Computed values

Within HSE, Hg substituting for Ga (HgGa) in beta-Ga₂O₃ (on Ga bonded to 6 O at 2.00 Å on average, magnetization 2 μB per cell at charge +1 and 1 μB per cell at charge 0) (remark: the host also self-traps holes; such energies were too low in their lab check) is found to have a vertical emission energy if radiative (hole capture at charge 0) of 0.33 eV and a vertical photoionization energy (hole release from charge +1) of 1.98 eV. Within RPBE, BH₃ on unpassivated NiSi(010) in Pnma notation (short axis = b) (associative (non-dissociative) adsorption at 0.89 nm⁻²) (remark: not checked against measurements; the thin slab distorts; the surface is metastable, as it has a lower form) is found to have an adsorption energy (against half a free B2H6 molecule) of -0.42 eV. Within RPBE on rescaled r2SCAN geometries, a freestanding 0.76 nm thick membrane with (100) surface orientation, made of Rh [No. 225] (4-atomic-layer slab, ordered Cl adsorption on the top side at a coverage of 6.9 × 10¹⁴ atoms/cm²) (remark: this method missed its lab check on elements' work functions) is found to have a work function (mean of the top and bottom faces) of 5.21 eV. Na at an Ta site in a-TaC (site-averaged) was studied in r²SCAN (remark: not checked against measurements; a learned potential made the glass; some hops differ from the host atom's; sites were chosen for an easy hop of the host's atom), where its binding energy to a neighbouring Ta vacancy (positive if they attract) equals 0.26 eV.